A surface Mo atom (bonded to 10 Mo, and to F of the adsorbate; level with the adsorbate-free surface's top heavy atom; one of 8 alike) beside the adsorbed product of the step WF5* → WF4* + F* (earlier: WF6 dissociates at its bond to F) on clean (110) surface of molybdenum (at a coverage of 0.89/nm²) was studied in RPBE ΔSCF on r²SCAN+rVV10 geometries (remark: its lab check passed, but had no case like this; the product may have lower forms), where its Mo 3d5/2 core-electron binding energy (CEBE) from EF on a scale anchored to one measured line equals 227.85 eV and its Mo 3d5/2 binding energy shift relative to the substrate peak equals -0.05 eV.